Cs4HfSnCl12 in R-3m, rhombohedral, -3% equibiaxial strain in (10-10) by GGA-PBEsol -> strain normal to the (10-10) plane 2.405 %
bismuth tellurochloride (BiTeCl), isolated sheet by HSE -> ionization energy 6.57 eV
Zn2STe in P3m1, trigonal, under 0.5 GPa by HSE06@PBE -> computed band gap 1.03 eV; vs observed: ZnS0.5Te0.5 (alloy) at ambient pressure: band gap = 2.36 eV
CuBiSe2 in Pmmn, +1.6% biaxial strain in the (010) plane by PBE+D3 -> density of states within about 0.2 eV of the Fermi level 0.254 states/eV per atom
Sr2ZrSnO6 in I4/m, -2% biaxial strain in the (110) plane by PET-OMat-S (machine-learned potential) -> energy relative to the unstrained cell 11.80 meV/atom, mean in-plane stress, positive in tension -6.952 GPa
Mg4Zn3O7 in Cm, monoclinic, uniaxially strained by +3% along [001] by SevenNet-l3i5 (machine-learned potential) -> energy relative to the unstrained cell 6.769 meV/atom, uniaxial stress, positive in tension 7.475 GPa
Rb2Co2As2O7 in Imm2, orthorhombic by PBE+U -> net magnetic moment 0.00 μB/atom
FeNiB2 in I-4m2, tetragonal by GGA-PBE -> lattice constant a 2.954 Å, lattice constant c 14.71 Å, density 7.045 g/cm³, mean distance to the nearest neighbour 1.956 Å, shortest distance from Ni to its first shell of neighbours 2.109 Å, longest distance from Ni to its first shell of neighbours 2.200 Å